Computed values

Ba2Ag3In [Cm] | r2SCAN | occupation n_5p per Ba atom 6.0 | band center ε_5p − E_F of occupied Ba states -14.06 eV | occupation n_4d per Ag atom 9.9 | band center ε_4d − E_F of occupied Ag states -4.77 eV | occupation n_5s per In atom 1.6 | band center ε_5s − E_F of occupied In states -5.31 eV
C12H8F2N2 [P21/c] | r2SCAN+rVV10 | ΔE_hull 386 meV atom⁻¹ | cohesive energy 5.20 eV/atom | calculated density 1.58 g/cm³
RbNiCoCl6 [P312] | r2SCAN+U+rVV10 shifted to the HSE06 gap | direct absorption onset at α = 1 μm⁻¹ 3.33 eV | theoretical offset of the absorption onset above the band gap 0.08 eV | direct absorption onset at α = 10 μm⁻¹ 3.57 eV | absorption coefficient at 589 nm from direct transitions 0.00 per μm | ideal solar cell efficiency for a 0.5 μm thick absorber with direct absorption only 2.0 %
Si2O3(OH)2 [C2] | r2SCAN+rVV10 | c-axis hole mass m_h,c 4.6 m_0 | effective mass of holes in the b direction 9.3 m_0
Lu3TaO7 [C2221] | GW (G₀W₀@r2SCAN) | theoretical smallest direct band-gap energy E_g,dir 5.75 eV | Z_VBM 0.78 | renormalisation factor Z at the conduction-band minimum 0.81 | theoretical E_g^SOC 5.50 eV | theoretical direct band gap with SOC 5.63 eV
CaIr4Sb12 [Im-3] | r2SCAN | C11 204 GPa | C12 50.3 GPa | C44 46.3 GPa
Sr3Pd2Ag7 [R-3m] | r2SCAN | D(E_F) 0.44 per eV per atom
LaRuAsO [P4/nmm] | r2SCAN | average atomic basin volume of lanthanum from Bader analysis 19.5 Å^3 | average atomic basin volume of ruthenium from Bader analysis 18.3 Å^3 | average atomic basin volume of arsenic from Bader analysis 21.6 Å^3 | average atomic basin volume of oxygen from Bader analysis 13.5 Å^3
BaSrCa2Au [P4/mmm] | r2SCAN | plasma frequency ω_p 2.72 eV | Fermi-surface rms average of v_F 4.09 ×10⁵ m/s | ρλ 28.7 ×10⁻¹⁶ Ω m² | plasma frequency along the direction where it is lowest 2.71 eV | maximum Drude plasma frequency 2.74 eV | resistivity–mean free path product along the best axis 28.1 ×10⁻¹⁶ Ω m²
Nb5Ir4Zn [P4/mmm] | r2SCAN | density of states at the Fermi level with spin-orbit coupling 0.78 per eV per atom | atomization energy per atom with SOC 6.36 eV/atom
luberoite (Pt5Se4) | r2SCAN | modulus of rigidity 53.6 GPa | modulus of elasticity 143 GPa | Poisson ratio (ν) 0.33 | calculated density 12.7 g/cm³ | incompressibility K 143 GPa | elastic anisotropy (universal index) 0.98; vs measured: density 12.79 g/cm³ (luberoite, measured specific gravity, synthetic)
MnPd4Sb [C2/m] | r2SCAN | local magnetic moment on Mn 4.15 μB | local magnetic moment on Sb -0.05 μB
NaLaBe2H8 [P-3] | r2SCAN | enthalpy of formation -0.36 eV/atom
ThU4O10 [C2] | r2SCAN+U shifted to the HSE06 gap | theoretical offset of the absorption onset above the band gap 0.17 eV | direct absorption onset at α = 10 μm⁻¹ 2.93 eV | absorption coefficient at 589 nm from direct transitions 0.00 per μm | ideal solar cell efficiency for a 0.5 μm thick absorber with direct absorption only 8.0 %
C8H8F4I2N2 [P21/c] | r2SCAN+rVV10 shifted to the HSE06 gap | direct absorption onset at α = 1 μm⁻¹ 4.90 eV | theoretical offset of the absorption onset above the band gap 0.02 eV | direct absorption onset at α = 10 μm⁻¹ 6.28 eV | absorption coefficient at 589 nm from direct transitions 0.00 per μm | ideal solar cell efficiency for a 0.5 μm thick absorber with direct absorption only 0.0 %
C5H11GdO8 [P21/m], 155Gd Mössbauer spectrum | r2SCAN+rVV10 | isomer shift δ at the Gd site referred to a source embedded in SmPd3 0.55 mm/s | Gd quadrupole interaction eQV_zz 4.59 mm/s | EFG V_zz (Gd) 10.4 ×10²¹ V/m² | η_Q(Gd) 0.32